Calculated properties

Calculations on a C atom (bonded to 3 H and C; C-C 1.53 Å) of intact adsorbed ZnEt2 on (0001) face of ruthenium with 25% of its hcp hollows filled by oxygen in a 2×2 superstructure (0.57 nm⁻² coverage) with r²SCAN ΔSCF on r²SCAN+rVV10 geometries (remark: its lab check passed, but had no case like this; at best metastable, as a reacted form is lower) yield a C 1s BE (vs. EF, one-point calibration to experiment) of 284.08 eV.

With HSE06 ΔSCF on r²SCAN+rVV10 geometries, we obtain for a C atom (in C6H16HfN2; bonded to 3 H and C; C-C 1.53 Å) of the adsorbed product of the step O-H* + O-Hf(NEtMe)3* → (O)2Hf(NEtMe)2* + HNEtMe (earlier: Hf(NEtMe)4 binds at O-H and loses NEtMe as HNEtMe) on OH-terminated m-ZrO2(001) (7.5 bridging OH nm⁻²) (0.93 nm⁻² coverage) (remark: its lab check passed, but had no case like this; the product may have lower forms) a C 1s core ionization energy (relative to the vacuum level of the surface with no adsorbate, calibrated using one experimental peak) of 289.44 eV.

Calculations on a C atom (in C2H5; bonded to 2 H and C, and to Al of the surface) of the adsorbed product of the step ZnEt2 → ZnEt* + Et* on bare (10-10) face of AlN (1.08 nm⁻² coverage) with PBEsol ΔSCF on r²SCAN+rVV10 geometries (remark: its lab check passed, but had no case like this; the product may have lower forms) yield a C 1s core ionization energy (relative to the vacuum level of the surface with no adsorbate, calibrated using one experimental peak) of 288.44 eV.

With PBEsol ΔSCF on r²SCAN+rVV10 geometries, we obtain for a C atom (bonded to 3 H and C) of intact adsorbed acetic acid on clean Ta(110) (0.81 nm⁻² coverage) (remark: at best metastable, as a reacted form is lower) a C 1s BE (vs. EF, one-point calibration to experiment) of 285.45 eV.